First-principles data

HSE06-D3(BJ)//r²SCAN+rVV10 with a ωB97M-V cluster correction predicts that the etch step (*Si)2SiF2 + Cl(g) → (*Si)SiClF2 + *Si• (Cl• breaking the Si-Si back bond; once the site has reacted with 1 F2) on F-terminated Si(111) with one F per top-layer Si atom (surface area of 1.15 nm² per cell) (remark: not checked against measurements; an adsorbed atom starts beneath the surface; its electronic state is in doubt; without the halogen atom's spin-orbit coupling) has a reaction energy (from the separated reactants to the product) of -2.26 eV.

RPBE on r²SCAN geometries gives interstitial vanadium diffusion in hexagonal hafnium diboride (P6/mmm, #191) (remark: not checked against measurements) a migration barrier (within the (001) plane) of 1.60 eV, a migration barrier (in all three dimensions) of 1.62 eV, an energy of the true interstitial above the lowest form, where it takes a host atom's site of 0.71 eV and a migration barrier as a true interstitial, never resting on a host atom's site of 0.90 eV.

RPBE ΔSCF on r²SCAN+rVV10 geometries gives an N atom (bonded to 2 H and C, and to Ru of the surface) of intact adsorbed MeNH2 on (2×2)-O_hcp/Ru(0001) at θ_O = 0.25 (adsorbate coverage of 0.99 per nm²) (remark: not checked against measurements) a core-level N 1s binding-energy shift (relative to N bonded to 2 H and C in gaseous MeNH2, after adding the adsorbate-free surface's work function) of -0.25 eV.

r²SCAN-D4/SMD//B3LYP-D4 predicts that the aqueous cleavage of the Ge-O bond of Ge(OH)-OGeOH (a cluster model of GeO) by acid hydrolysis with H3O⁺ (3 further explicit waters, etchant at 1 mol/L, associative path) (remark: this method missed its lab check) has a Gibbs energy of the product complex relative to the separated reactants (25 °C) of -8.8 kJ/mol.

rev-vdW-DF2 gives Si2Cl6 adsorption on CoSi(100) terminated by both Co and Si, bearing 1.9 preadsorbed ethylcyclopentadienyl ligands per nm² (in-plane cell area 1.56 nm²) (remark: this method missed its lab check on clean surfaces; an adsorbed state may be short-lived; the clean surface's cell may differ in width) a change in adsorption energy from the clean surface (positive if weaker) of 0.30 eV.

PBEsol on HSE06 geometries gives F on O's site next to Ti on Hf's site in HfO2 (Pca21) (charge -1, spin 1, on the O site with 3 Hf at a mean 2.10 Å, about C1 symmetry, nucleus: Hf with 7 O at 2.06 to 2.29 Å, 3.48 Å from the atom with the most spin) (remark: the electron may be partly the host's own) a net spin on the atom (in its Voronoi cell) of 0.011 electrons.

PBEsol predicts that diffusion of the pair of substitutional Mg and a vacancy on Al sites along the Σ5 (210)[001] symmetric tilt grain boundary in L12 Al3Sc (remark: not checked against measurements) has a migration barrier (along [001]) of 0.78 eV, a migration barrier (along [1-20]) of 1.10 eV, a migration barrier in the easiest direction minus the bulk's of -0.24 eV and a migration barrier in the easiest direction minus the bulk's, plus the segregation energy of -1.37 eV.

ωB97M-V//r²SCAN+rVV10 predicts that adsorption system of CO on hydroxylated ZrO2(001) (monoclinic phase), 7.5 bridging OH nm^-2 (molecular adsorbate, areal density 0.93 nm⁻²) (remark: not checked against measurements) has an adsorption energy (negative if bound) of -0.34 eV.

TASK gives an O vacancy with added H near the interface of monoclinic HfO2(001) on amorphous SiO2 (2.0 Å into the amorphous SiO2 from interface 1) (remark: one site in one model; one charge is only metastable; the passivant doesn't stay bonded at the defect; includes a wider rearrangement of the stack; the same calculation in HSE06 missed its lab check) a transition level above valence band of monoclinic HfO2 (+2/+1) of -0.19 eV.

r2SCAN predicts that an O atom (bonded to 4 In at 2.07 to 2.40 Å) in amorphous indium zinc oxide with an atomic In:Zn ratio of 5:1 (pristine structure from quench run 5) (remark: such values missed their lab check; a learned potential made the glass) has a quadrupole coupling C_Q of ¹⁷O of 1.93 MHz and a field-gradient asymmetry η of 0.75.

PBEsol predicts that La/P co-substituted Pca2₁ Hf0.5Zr0.5O2 (La on 6.25% of cation sites, P on 6.25% of cation sites) (no applied stress, one quasirandom Hf14Zr14La2P2O64 supercell, single-domain homogeneous reversal by way of the T phase (P4_2/nmc)) (remark: not checked against measurements; the polar phase is strongly distorted; a more distorted form of the stress-free polar phase is lower) has an energy of the reversed state relative to the start, with the dopants left in place of -8.0 meV per formula unit and a spontaneous polarization (half the charge switched along c) of 34.3 μC/cm².

r²SCAN with a full core hole predicts that an O atom (of a hydroxyl; neighbours Ga at 2.08 Å (which has 5 O), Ga at 2.10 Å (5 O), Ga at 2.14 Å (5 O); H at 0.970 Å; 0.97 Å from the defect) at interstitial H (charge +1; as a hydroxyl; nearest metals Ga at 2.5 Å, Ga at 2.5 Å, Zn at 2.5 Å, Zn at 2.5 Å and Ga at 2.6 Å) in amorphous gallium zinc oxide with an atomic Ga:Zn ratio of 5:1 (1 eV broadening applied, energy calibrant: measured ZnO peak) (remark: not checked against measurements; a learned potential made the glass; includes a lasting rearrangement of the glass) has a peak cross-section of the O K-edge absorption (1st of 4 peaks) of 1.84 Mb, a peak cross-section of the O K-edge absorption (2nd of 4 peaks) of 0.71 Mb, a peak cross-section of the O K-edge absorption (3rd of 4 peaks) of 0.54 Mb and a peak cross-section of the O K-edge absorption (4th of 4 peaks) of 0.52 Mb.

rev-vdW-DF2 gives the reaction CN* → C* + N* on Rh(100) (remark: not checked against measurements) a reaction energy (each species adsorbed separately) of -0.56 eV.

r²SCAN-D4/SMD//B3LYP-D4 gives the aqueous reaction H2O + H16Ge10 (SMILES [GeH2]1[GeH]2[GeH2][GeH]3[GeH2][GeH]1[GeH2][GeH]([GeH2]2)[GeH2]3) → H18Ge10O (SMILES [OH][GeH2][GeH]1[GeH2][GeH]2[GeH2][GeH2][GeH2][GeH]([GeH2]1)[GeH2]2) (in pure water, 1 M undissociated molecules, continuum solvation only) (remark: checked against only a few measurements) a Gibbs energy of reaction at 25 °C of 50.4 kJ/mol.

r2SCAN gives nitrogen in an interstitial position in monoclinic tungsten trioxide (P21/c, #14) a Bader charge of the N atom (defect charge +5) of 0.94 e.

r2SCAN gives the 12 O atoms (those within 4 Å of the defect) at an O vacancy (charge 0; the missing O was bonded to 3 Ga; nearest metals Ga at 1.4 Å, Ga at 1.7 Å, Ga at 2.8 Å, Ga at 3.1 Å and Ga at 3.3 Å) in amorphous indium gallium oxide with an atomic In:Ga ratio of 1:5 (remark: not checked against measurements; a learned potential made the glass; includes a lasting rearrangement of the glass) a mean initial-state O 1s binding-energy shift (relative to the same atoms without the defect) of -0.14 eV.

r2SCAN predicts that a Ga vacancy with added 2 H near the interface of Al2O3 on GaN(0001) (Ga-face GaN(0001)/Al2O3, interface no. 1, 0.8 Å on the GaN side) (remark: one site in one model; the defect moves or rebonds away from this site; includes a wider rearrangement of the stack; not checked against measurements) has a binding energy (positive if bound) relative to 2 separate atoms of interstitial H 5.1 Å into the GaN (Fermi level at the VBM of GaN) of 2.20 eV.

transition-state theory with Eckart tunneling on r²SCAN-D4//ωB97X-D3(BJ) gives the gas-phase protolysis Pt(acac)2 + HN(CH3)2 → Pt(N(CH3)2)(acac) + Hacac (Hacac: acetylacetone (enol), acac: acetylacetonate) (remark: the same calculation in ωB97M-V missed its lab check on rates) a log10 of the rate constant in cm³ molecule⁻¹ s⁻¹ (100 °C, high-pressure limit) of -27.6, a log10 of the rate constant in cm³ molecule⁻¹ s⁻¹ (200 °C, high-pressure limit) of -24.8, a log10 of the rate constant in cm³ molecule⁻¹ s⁻¹ (300 °C, high-pressure limit) of -23.0 and a log10 of the rate constant in cm³ molecule⁻¹ s⁻¹ (400 °C, high-pressure limit) of -21.6.

LC-ωPBE-D3(BJ)/SMD//B3LYP-D4 gives the aqueous-phase Si-C oxidation of SiF3-CH2SiH3 (cluster model of either SiC or SiCO) by H2O2 with F⁻ ion (3 extra explicit H2O, preassociated etchant at 1 mol/L, multistep oxidation) (remark: this method missed its lab check; in ωB97M-V/SMD it lies below a neighboring minimum, so is no barrier from that side) a Gibbs energy of the second transition state relative to the separated reactants (Si-O forms and 2 H transfers, 25 °C) of 49.3 kJ/mol.

HSE06 ΔSCF on r²SCAN+rVV10 geometries gives an F atom (in F5W; bonded to W; accepting 2 H bonds from O; one of 4 alike) of the adsorbed product of the step O-H* + WF6 → O-WF5* + HF on am-Al2O3 with a surface OH concentration of 7.2 per nm² (adsorbate coverage of 0.90 per nm²) (remark: its lab check passed, but had no case like this; one small patch, and a learned potential made the glass; the surface is metastable, as it has a lower form; the product may have lower forms) a core-level F 1s binding energy (from the vacuum level of the adsorbate-free surface, calibrated to one measured line) of 690.98 eV.

r²SCAN+rVV10 gives the ligand transfer F* + Al(C2H5)3 → C2H5* + AlF(C2H5)2, which hands C2H5 to a top Zr atom (originally bonded to 6 F) on β-ZrF4(100) slab (surface area of 1.54 nm² per cell) (remark: not checked against measurements) an adsorption energy before reaction (negative if bound) of -1.05 eV, a reaction energy (from the separated reactants to the adsorbed products, before desorption) of -1.93 eV and a reaction energy (from the separated reactants to the separated products, in the surface's lowest form found) of -0.14 eV.

PBEsol on HSE06 geometries gives a defect pair of gallium-site lithium and nitrogen-site phosphorus in wurtzite gallium nitride (charge +1, spin 1/2, about C1 symmetry, nucleus: P with 1 N at 1.75 Å, 1 Li at 2.28 Å and 2 Ga at 2.32 to 2.33 Å, part of the defect and with the most spin) (remark: this charge is never the stable one) a net spin on the atom (in its Voronoi cell) of 0.388 electrons.

PBEsol on HSE06 geometries predicts that gallium-site titanium in 3C-gallium phosphide (charge -1, spin 1, about Td symmetry, nucleus: Ga with 4 P at 2.35 to 2.36 Å, 7.72 Å from the atom with the most spin, mean of 12 alike) (remark: the isotropic part lacks core polarization) has an isotropic ⁶⁹Ga hyperfine coupling a of 3.57 MHz and an axial ⁶⁹Ga hyperfine coupling b (A∥ = a + 2b) of 0.10 MHz.

HSE06-D3(BJ)//r²SCAN+rVV10 predicts that the reaction O-H* + ZnEt2 → O-ZnEt* + C2H6 (first ligand exchange) on hydroxylated wz-ZnO ((10-10)) with surface densities of 3.0 terminal OH, 3.0 bridging OH and 3.0 H2O per nm² (A = 1.34 nm² per surface cell) (remark: r2SCAN+rVV10 missed its lab check on barriers) has an activation barrier (from the adsorbed state) of 0.55 eV, a transition-state energy (relative to the separated reactants) of -0.22 eV, a reverse barrier (from the adsorbed products) of 1.58 eV and an overall barrier (largest rise from any state to a later one, desorption included) of 0.55 eV.

r2SCAN gives a defect pair of silicon-site magnesium and fluorine in an interstitial position in 4H-silicon carbide (4H polytype, charge +1, C1 but nearly Cs symmetry, local vibrational mode: the 2nd highest of 5, mostly of atoms other than the defect's F and Mg, in a phonon gap) (remark: its lab check passed, but had no case like this; the ground state's spin is unsure) a harmonic wavenumber of 693 cm-1 and a harmonic wavenumber (²⁶Mg in place of ²⁴Mg at the defect's Mg) of 692 cm-1.

HSE06 on r²SCAN+rVV10 geometries gives a bilayer of H-MoSeTe (Se-Mo-Te from the bottom) in AbA CaC stacking (atomic planes listed from the bottom, A/B/C for anions and a/b/c for cations) (remark: not checked against measurements) a computed band gap of 1.0 eV.

r2SCAN gives an O vacancy holding one H in amorphous In-Sc oxide (In:Sc = 5:1) (charge +1, with H bonded to In at 1.87 Å, In at 2.38 Å, and 2.78 Å from the nearest O) (remark: a learned potential made the glass; this method's wavenumbers just missed their lab check) a highest harmonic wavenumber of H of 1278 cm-1 and a Bader charge of H of -0.49 e.

r2SCAN predicts that the interstitial O atom diffusing along the (101) twin boundary of C54-structure TiSi2 (axes labelled shortest to longest as a, b, c) (remark: not checked against measurements) has a segregation energy from the same defect in bulk TiSi2 (negative if bound) of -0.46 eV.

HSE06-D3(BJ)//r²SCAN+rVV10 gives the reaction Ga-O-H* + SiH(NMe2)3 → Ga-O-SiH(NMe2)2* + HNMe2 (next cycle's ligand exchange; following O-H* + GaMe3 → O-GaMe2* + CH4 and then O-GaMe2* + H2O → O-GaMe(OH)* + CH4 and then O-GaMe(OH)* + H2O → O-Ga(OH)2* + CH4; the grafted Ga is bonded to one O and one OH of the surface) on SiO2(101) (α-cristobalite, 4.9 single silanols/nm²) (in-plane supercell area of 1.63 nm²) (remark: r2SCAN+rVV10 missed its lab check on barriers; a barrierless path may exist; a higher saddle may lie on the way; a lower path may exist; the by-product is still bonded; the starting surface has a lower form) a reverse barrier (from the adsorbed products) of 0.55 eV.

HSE06 on r²SCAN geometries gives an O atom (bonded to 2 In, 1 Ga and 1 Zn; 3.81 Å from the defect) at an O vacancy with one H 3.2 Å away (charge -1; as H on metal; the missing O was bonded to 3 In and 1 Ga; the metals nearest to the vacant site are Zn at 1.4 Å, In at 1.8 Å, In at 2.3 Å, Ga at 3.0 Å and Ga at 3.5 Å) in low-density amorphous InGaZnO4 (5.53 g/cm³) (remark: such values missed their lab check; a learned potential made the glass; metals trap two of the electrons, and in HSE06 such forms are almost never as stable as charge +1; includes a lasting rearrangement of the glass) a quadrupole coupling C_Q of ¹⁷O of -1.96 MHz.

LDA on r²SCAN+rVV10 geometries predicts that the short-circuited Ag/o-HfO2/Ag heterostructure (polar Pca2_1 phase, all layers (111)-oriented) (6 cation monolayers, single-domain state, abrupt contacts to face-centred cubic Ag strained onto the film, P defined relative to centrosymmetric cubic fluorite) (remark: not checked against measurements; the electrode is strained by up to 7.0%; an electrode reconstructed) has an out-of-plane electric field in the film (negative if it opposes the polarization) of -4.0 MV/cm.

rev-vdW-DF2 predicts that TaCp2N adsorbed on N-terminated ε-TaN(10-11) (remark: this method missed its lab check; an adsorbate's ring lies on the surface, and has nearly left its metal) has a formation energy (against Ta(s), CH4(g), NH3(g) and H2(g)) of 6.97 eV.